Computed values

Within r2SCAN, neutral antisite gold on the indium sublattice in ordered AuIn$_{0.5}$Al$_{1.5}$ [P-4m2] (24 atoms per supercell) is found to have a density of states within about 0.4 eV of the Fermi level of 0.304 states/eV per atom.

Within r²SCAN+D4, B$_{3}$NPAs (010) [Cm] (t$_{film}$ = 8.9 Å) is found to have an electron affinity of 4.2 eV.

Within HSE06, a platinum-on-nickel substitution (site 4 of 4) in Ni$_{9}$GeSb$_{2}$ [P4/mmm] (11.1% Pt doping) is found to have a density of states within about 0.4 eV of the Fermi level of 0.417 states/eV per atom.

Within r²SCAN+rVV10, La$_{2}$IrPd [Fm-3m] is found to have a density of states within about 0.4 eV of the Fermi level of 0.556 states/eV per atom.

Within PBEsol+SOC, the (100) surface of UNCl [P4/nmm] (7.6 Å film) (remark: doubtful) is found to have a density of states within about 0.2 eV of the Fermi level of 1.601 states/eV per atom.

A neutral Pt-on-Au antisite in Sr3Pt7Au2 [C2/m] (36-atom cell) was studied in PBEsol (remark: doubtful: it relaxed to a cell whose proportions differ from the given one's by over 8%), where its density of states within about 0.4 eV of the Fermi level equals 0.537 states/eV per atom.

ScHf$_{2}$NiCu$_{2}$Al$_{3}$ (010) [Amm2] (t$_{film}$ = 5.6 Å) was studied in HSE06, where its calculated band gap equals 0.0 eV.

Ta$_{2}$WMn (100) [Pmma] (t$_{film}$ = 8.9 Å) was studied in BEEF-vdW (remark: doubtful: it includes the strain energy of another functional's geometry), where its surface energy equals 3.0 J/m2.